Calculated properties

Crystal; Space group; System; Functional; Remark; Result
Al/Ru-terminated RuAl(110) with adsorbed cyclo-CH2CH2CHCHCH; -; -; rev-vdW-DF2; -; "d(C_ads–Ru_surf), shortest 2.12 Å; d(H_ads–Ru_surf), shortest 1.96 Å; maximum C-C bond length within the adsorbate 1.55 Å; C-H bond length of the adsorbed species 1.16 Å"
polar orthorhombic (Pca21) HfO2 with Sc on 6.25% of the cation sites and P on 6.25% of the cation sites; -; stress-free, single Hf28Sc2P2O64 special quasirandom structure, collective polarization reversal through the nonpolar tetragonal intermediate; r2SCAN+rVV10; "not checked against measurements; the tetragonal structure is distorted"; "reaction energy of polarization switching, E_final − E_initial, without dopant rearrangement 24.6 meV per formula unit; half of the polarisation reversal 2P_s along the c-axis 40.0 μC/cm²"
gas-phase oxidative addition TaHCp2 + NH3 → TaH2(NH2)Cp2; -; -; transition-state theory with Eckart tunneling on PW6B95-D3(BJ)//ωB97X-D3(BJ); "the same calculation in ωB97M-V missed its lab check on rates; needs a change of spin, so may be far slower; another path, which needs no crossing of spins, may set the rate; may be far slower at low pressure; strong spin-orbit coupling is left out"; "decadic logarithm of the infinite-pressure rate coefficient in cm³ s⁻¹ molecule⁻¹ for the singlet route at 100 °C -17.0; decadic logarithm of the infinite-pressure rate coefficient in cm³ s⁻¹ molecule⁻¹ for the singlet route at 200 °C -16.4; decadic logarithm of the infinite-pressure rate coefficient in cm³ s⁻¹ molecule⁻¹ for the singlet route at 300 °C -15.9; decadic logarithm of the infinite-pressure rate coefficient in cm³ s⁻¹ molecule⁻¹ for the singlet route at 400 °C -15.6"
amorphous In-Ga-Zn oxide (In:Ga:Zn = 1:4:1); -; "O atom (neighbours Ga at 1.83 Å (which has 4 O), Ga at 1.92 Å (5 O), In at 2.12 Å (6 O); 3.65 Å from the defect) at an O vacancy (charge 0; the missing O was bonded to 1 In and 2 Ga; nearest metals In at 1.2 Å, Ga at 1.6 Å, Ga at 3.2 Å, Ga at 3.3 Å and Ga at 3.4 Å)"; r2SCAN ΔSCF; "not checked against measurements; a learned potential made the glass; includes a lasting rearrangement of the glass"; ΔBE(O 1s) relative to the O mean in the defect-free film 0.14 eV
atomic Si adsorbed on Ru/Si-terminated CsCl-type RuSi(110) precovered with 14.4 Si per nm²; -; periodic surface cell of 0.97 square nanometres; rev-vdW-DF2; "the surface itself rearranges; an adsorbed state may be short-lived"; shortest silicon-silicon bond from adsorbate to surface 2.31 Å
OH/Si(111) at 1 ML coverage (one OH on every topmost Si); -; etch step (*Si)3Si(OH) + HF(g) + HF(g) → (*Si)2SiF(OH) + *SiH + HF(g) (HF breaking the Si-Si back bond, with a second HF as the proton's relay), lateral cell size: 1.15 nm²; HSE06-D3(BJ)//r2SCAN+rVV10; r2SCAN+rVV10 missed its lab check on barriers; "reaction barrier measured from the adsorbed initial state 2.28 eV; TS energy relative to isolated reactants 0.76 eV; ΔE‡_rev (adsorbed products → TS) 1.59 eV"
wet-etch step in which liquid water breaks the Si-H bond of the silicon model cluster SiH(SiH3)F-H; -; +3 explicit H2O, pure H2O, associative; DLPNO-CCSD(T)/CBS//B3LYP-D4 plus ωB97M-V/SMD solvation; "this method missed its lab check; the change with temperature is unreliable"; "base-10 logarithm of the per-bond Eyring rate (s⁻¹) in neat water at 80 °C -0.8; base-10 logarithm of the per-bond Eyring rate (s⁻¹) in neat water at 160 °C 0.3"
Sn atom occupying an Pd site in amorphous Pd80Si20; -; site-averaged; RPBE on r2SCAN geometries; "not checked against measurements; a learned potential made the glass; sites were chosen for an easy hop of the host's atom"; hopping barrier to a neighbouring vacant Pd site 0.14 eV
gas-phase proton-transfer reaction TaH3Br2 + H2 → TaH4Br + HBr; -; -; r2SCAN-D4//ωB97X-D3(BJ); the same calculation in ωB97M-V missed its lab check on transition metals' reaction enthalpies; heat of reaction ΔH at 298 K 203.4 kJ/mol
Al2Cu; I4/mcm; freestanding 0.8-nm-thick (100)-oriented thin film, 8 atomic planes, both surfaces truncated at the Al plane 1.09 Å above the next Al plane, ordered array of 3.5 N adatoms per nm² on the upper surface, current in the [010] direction at 300 K; PBEsol on rescaled r2SCAN geometries; "not checked against measurements; partly reconstructed from the ideal cut"; "G_ball/W 5.52 G₀/nm; area-specific ballistic conductance G_bal/A 0.534 ×10¹⁵ S/m²; (G_bal/A)/(G_bal/A)_bulk 0.560; σ/σ_bulk in the constant relaxation time approximation with τ = τ_bulk 0.312; ballistic conductance normalised by that of the bare film for the same transport direction 0.702"
Al3Ru2; I4/mmm; vacancy-mediated Ni diffusion, Al-site substitutional–vacancy pair, vacancy also on the Al site; optB86b-vdW on r2SCAN geometries; "the same calculation in r2SCAN missed its lab check; an upper bound"; activation energy of diffusion at a fixed vacancy concentration 0.74 eV
AlCTa2; P63/mmc; vacancy-mediated Sb diffusion, Al-site substitutional–vacancy pair, vacancy also on the Al site; optB86b-vdW on r2SCAN geometries; not checked against measurements; Eb(solute–vacancy), with Eb > 0 for attraction 0.45 eV
ScF3(100) slab at its fivefold-coordinated site; -; ligand transfer F* + SOCl2 → Cl* + SOFCl, which hands Cl to a top Sc atom (originally bonded to 5 F), in-plane supercell area: 1.62 nm2; rev-vdW-DF2//r2SCAN+rVV10; not checked against measurements; "adsorption energy before reaction (negative if bound) -0.97 eV; E_rxn, isolated reactants to isolated products 0.15 eV; energy change from the separated reactants to the products as adsorbed, desorption not included -0.46 eV; desorption energy of the volatile product 0.61 eV"
bixbyite In2O3; -; Mo substituting for In, charge +1, spin 1, on the In site with 6 O at a mean 2.19 Å, about C2 symmetry, nucleus: In with 6 O at 2.13 to 2.28 Å, 3.85 Å from the atom with the most spin, mean of 2 alike; DD-PBE0 on HSE06 geometries; -; "¹¹⁵In nuclear quadrupole coupling constant 178 MHz; net spin within the atom's Voronoi cell 0.003 electrons"
amorphous oxide of In and Zn in the atomic ratio 2:1; -; In atom (bonded to 6 O at 2.12 to 2.47 Å), melt-quench model no. 8, without defects; HSE06 on r2SCAN geometries; "such values missed their lab check, which had only other elements; a learned potential made the glass"; ¹¹⁵In quadrupolar coupling constant C_Q 298 MHz
gas-phase proton-transfer reaction PtF6 + H2O2 → Pt(OOH)F5 + HF; -; -; transition-state theory with Eckart tunneling on ωB97M-V//ωB97X-D3(BJ); "this method missed its lab check on rates; in ωB97M-V at 300 °C it's limited by collisions, so only an upper bound; overstated, as the saddle lies below the reactants; strong spin-orbit coupling is left out"; "log10 of the bimolecular rate constant in cm³/(molecule·s) at 100 °C (high-pressure limit) -9.4; log10 of the bimolecular rate constant in cm³/(molecule·s) at 200 °C (high-pressure limit) -9.3; log10 of the bimolecular rate constant in cm³/(molecule·s) at 300 °C (high-pressure limit) -9.3; log10 of the bimolecular rate constant in cm³/(molecule·s) at 400 °C (high-pressure limit) -9.3"
Ga2O3 (amorphous); -; "Ga atom (bonded to 5 O; 3.89 Å from the defect) at interstitial H (charge -1; as H on metal; nearest metals Ga at 1.6 Å, Ga at 2.0 Å, Ga at 3.1 Å, Ga at 3.6 Å and Ga at 3.6 Å)"; LAK on r2SCAN geometries; "such values missed their lab check; a learned potential made the glass; usually not the lowest form at this charge"; C_Q (e²qQ/h) of ⁷¹Ga -29.7 MHz
breaking of the Si–C bond in Si(OH)3-CH2SiH3 (model cluster for SiC or SiCO) by aqueous HF; -; 6 more waters included explicitly, 1 mol dm⁻³ etchant, proceeds dissociatively; ωB97M-V/SMD//B3LYP-D4; this method missed its lab check; "complexation free energy at 25 °C (reactant complex minus separated reactants) 17.8 kJ/mol; Gibbs free energy change from the isolated reactants to the first transition state, which involves hydrogen transfer, at 25 °C 152.9 kJ/mol; Gibbs free energy of the first intermediate (bond intact) relative to the separated reactants at 25 °C 143.0 kJ/mol; Gibbs free energy of TS2 (Si–C bond cleavage with 2 H transfers) relative to the separated reactants at 25 °C 159.6 kJ/mol; ΔG(INT2) vs. separated reactants (bond broken, site left vacant, 25 °C) 130.3 kJ/mol; G_rel of the product complex (25 °C, reference: infinitely separated reactants) -82.1 kJ/mol"
one Br atom on free-standing monolayer 1H-MoS2 with O in place of one S of the upper face; -; -; rev-vdW-DF2 on r2SCAN+rVV10 geometries; barely checked against measurements; "E_ads at the preferred site (vs. isolated atom, > 0 if bound) 0.83 eV; formation energy at the deepest site with ½ Br2 as reference 0.41 eV; energy of the most stable site referenced to the pristine-sheet adatom 0.00 eV"
a single Mg adatom on bare InAs(110); -; -; rev-vdW-DF2; "the same calculation in r2SCAN+rVV10 missed its lab check on metal adatoms; the adatom is metastable, as it's lower once it enters or rearranges the surface"; E_ads (vs. isolated atom, negative = bound) -1.349 eV
rhombohedral AlLaO3; R-3c; defect pair of Mg substituting for Al and N substituting for O, charge +4, C1 symmetry, local vibrational mode: the highest of 4 found about its light atoms, mainly a stretch of O-N; RPBE at r2SCAN's lattice; its lab check passed, but had no case like this; vibrational frequency in the harmonic approximation 1102 cm^-1
Al,Cl-codoped polar orthorhombic Hf0.5Zr0.5O2 (Pca2₁) with Al on 6.25% of cation sites and Cl on 3.12% of anion sites; -; stress-free, one SQS (Hf15Zr15Al2O62Cl2), homogeneous switching, polar layers become spacers and spacers become polar; r²SCAN; "the same calculation in r2SCAN+rVV10 missed its lab check; real films switch at far lower fields"; "intrinsic coercive field from the maximum slope of the switching path, forward 8.8 MV/cm; homogeneous-switching coercive field from the path's steepest slope, backward 3.0 MV/cm"
gaseous W(OH)4; -; name: tetrahydroxotungsten; binary-encounter-Bethe (BEB) theory on G0W0 levels//ωB97X-D3(BJ); not checked against measurements; "total electron-impact ionization cross section at the peak 14.3 Å²; incident electron energy at maximum ionization cross section 82 eV"
BiSbTe3; P2/m; C substituting for Te, ordered alloy, 1a site coordinated by 4 Sb and 2 Bi at an average distance of 3.21 Å; DD-RSH-CAM; "a further charge may be stable; this method missed its lab check"; "most positive stable charge state 0.00 e; lowest stable defect charge state -2 e"
Me-amd_ads → CH3NC(CH3)NCH2_ads + H_ads on Co/Si-terminated CoSi2(110); -; Me-amd: N,N'-dimethylacetamidinate; rev-vdW-DF2; this method missed its lab check; ETS − EIS, with the adsorbed reactant as initial state 0.96 eV
MgZnO2:Ta (space group Pmc2₁) with Ta substituting 6.25% of Mg, [Ta_Mg] = 1.3×10²¹ cm⁻³; -; ordered alloy, periodic array of neutral dopants, at the undoped r2SCAN lattice, site symmetry 1, no spin-orbit coupling; LAK on r2SCAN geometries; "not checked against measurements; another form is close in energy, and other methods may prefer it; one dopant per cell can't show mixed charge states"; number of conduction-band electrons per donor 1
In-Ga-Zn oxide (amorphous, 1:1:4 metal atomic ratio); -; "In atom (neighbours O at 2.17, 2.19, 2.22, 2.22, 2.35 and 2.54 Å; H at 2.13 Å; nearest metal Zn at 3.09 Å; 2.12 Å from the defect) at an O vacancy with one H 2.3 Å away (charge 0; as H on metal; the missing O was bonded to 1 In and 3 Zn; the metals nearest to the vacant site are Zn at 1.7 Å, Zn at 1.8 Å, Zn at 1.8 Å, In at 2.3 Å and Ga at 3.6 Å)"; LAK on r2SCAN geometries; "not checked against measurements; a learned potential made the glass; it may ionize in a larger cell; the isotropic part lacks core polarization; this form is never the stable one in HSE06"; "isotropic ¹¹⁵In HFCC 99.0 MHz; ¹¹⁵In HFCC (smallest-magnitude principal component) 89.0 MHz; ¹¹⁵In hyperfine interaction along the principal axis of second-strongest coupling 90.0 MHz; principal ¹¹⁵In hyperfine coupling constant of greatest magnitude 119 MHz"
titanium-doped 2H-MoS2 (P63/mmc) at a doping level of 7.7×10²⁰ atoms/cm³ (4.17% Mo-site substitution); -; periodically doped bulk layered solid, neutral dopants, cell held at the pristine r2SCAN+rVV10 size and shape, no spin-orbit interaction; HSE06 on r2SCAN+rVV10 geometries; not checked against measurements; "doping-induced conduction band edge shift (aligned at the host cores) 0.058 eV; conduction-band-edge spectral weight after doping 96 %; percentage contribution of titanium to the conduction band minimum (CBM) 0.5 %"
C2H5* → CH3* + CH2* on the Si/Ti-terminated C54-TiSi2(131) surface, indexed with a < b < c; -; -; rev-vdW-DF2; -; "breaking C–C bond length in the transition state 2.13 Å; abs(ν_imag) at the TS, rigid slab 368 cm^-1; net Bader charge of the adsorbate at the transition state -1.10 e; zero-point energy correction to the forward activation energy -0.16 eV"
MgO; Fm-3m; Li substituting for Mg, charge +1, spin 1, about Cs symmetry, nucleus: O with 6 Mg at 2.06 to 2.13 Å, 2.95 Å from the atom with the most spin, mean of 2 alike; HSE06; HSE06, which gave the structure, may spread the hole too far; "oxygen-17 hyperfine interaction tensor eigenvalue closest to zero 2.14 MHz; oxygen-17 hyperfine interaction tensor eigenvalue with the middle absolute value 2.22 MHz; ¹⁷O principal hyperfine coupling constant (largest in magnitude) -6.82 MHz; core contribution to the ¹⁷O Fermi contact term 2.45 MHz"
anatase (O2Ti); -; Cr substituting for Ti, charge +1, spin 1/2, about Cs symmetry, nucleus: Cr with 6 O at 1.63 to 2.07 Å, part of the defect and with the most spin; PBEsol on HSE06 geometries; -; net spin within the atom's Voronoi cell 0.998 electrons
clean Ni(111) single-crystal surface; -; ordered monolayer of the amine C6H7N (R-NH2 → RNH2*, R = phenyl), coverage 3.21 molecules nm⁻², 1 per surface cell; r2SCAN+rVV10 on rev-vdW-DF2 geometries; "not checked against measurements; uncertain by about 0.2 μB"; spin moment change Δms of the FM slab on coating -0.2 μB per molecule